DFT results

hafnium titanium nitride (HfTi₅N₆) (C2/m, No. 12)
functional: GGA-PBEsol
enthalpy of formation: -1.94 eV atom⁻¹

chalcopyrite AgAlSe2 (I-42d), (110) surface, 6.4 Å film
functional: PET-MAD-S 1.6 (machine-learned potential)
γ_surf: 0.43 J/m^2

zinc-blende GaAs (F-43m), N substituting for As, 1 in 16
functional: GGA-PBEsol
substitution energy E_sub: 0.76 eV

In₅GaTe₅Se, freestanding sheet
functional: PBE0@PBE
electron affinity (EA): 3.68 eV

ordered RuP₀.₅As₀.₅ (Pmc2₁, No. 26)
functional: SevenNet-l3i5 (machine-learned potential)
compression modulus: 143 GPa

NiCu intermetallic (P6̄m2, No. 187), (112̄0) surface plane, 6.2 Å film
functional: GGA-PBEsol
remark: doubtful
magnetic moment per atom: 0.21 Bohr magnetons per atom

Fe₃Sn intermetallic (P6₃/mmc, No. 194), (0001) surface plane, 6.4 Å film
functional: MACE-MPA-0 (machine-learned potential)
γ_surf: 1.38 J/m^2

CaSn3Te4 (Pm-3m)
functional: PET-MAD-S 1.6 (machine-learned potential)
speed of sound (shear waves, polycrystal): 1.954 km/s
elastic-constant Debye temperature TD: 202.9 K